DFT results

| formula | case | theory | Cl 3p share of the extra electron's orbital in the relaxed anion [%] | Sn 5s share of the extra electron's orbital in the relaxed anion [%] | Sn 5p share of the extra electron's orbital in the relaxed anion [%] | root-mean-square radius of the extra electron's orbital in the relaxed anion [Å] |
|---|---|---|---|---|---|---|
| gaseous SnCl4(NH3) | name: amminetetrachlorotin | ωB97M-V//ωB97X-D3(BJ) | 48 | 31 | 17 | 2.3 |